La6In2ON [Fm-3m] / r²SCAN+rVV10 / ε_2^inter(0.5 eV) 12 / ε_2^inter(0.75 eV) 23 / ε_2^inter(1 eV) 25 / ε_2^inter(1.25 eV) 25 / ε_2^inter(1.5 eV) 36 / ε_2^inter(2 eV) 17
Hf2Zn2C [R-3m] / DFT-r2SCAN / ε_2^inter(3 eV) 14 / ε_2^inter(5 eV) 4.7